DFT results

Within r2SCAN+D3(BJ), W3MoSe2Te6 (Pm) (-4.5% biaxial strain parallel to (001), zero out-of-plane strain) is found to have a mean distance to the nearest neighbour of 2.643 Å, a shortest distance from Te to its first shell of neighbours of 2.678 Å and a longest distance from Te to its first shell of neighbours of 2.759 Å.